Q: What does revTPSS give for a neutral F interstitial defect (F_i) in H6 K2 Si1 (Fm-3m, no. 225) (36-atom cell, from the pure elements) (remark: doubtful: it includes the strain energy of another functional's geometry)?
A: The formation enthalpy is -2.83 eV.

Q: What does PBEsol give for a neutral Cd-site vacancy (VCd) (site 2 of 4) in Cd4 Se1 Te4 Zn1 (Cm, no. 8) (30-atom cell, from the pure elements)?
A: The formation enthalpy is 2.50 eV.

Task: estimate the PBEsol result for a neutral Al-on-Ag antisite (site 2 of 3) in Ag3Al5 (P4mm) (32-atom cell, Al-rich).
Answer: formation enthalpy 0.07 eV

Q: What does PBEsol give for neutral Mo on the W site (MoW) (next to 8 W) in Mo2 Ta1 W5 (I4/mmm, no. 139) (32-atom cell, from the pure elements)?
A: The formation enthalpy is 0.01 eV.